Simulation summary

Formula	Space group	Case	Method	γ_surf [J/m^2]
LaCrS3	#62	(001) facet, 6.5-Å-thick slab	r2SCAN+rVV10	1.06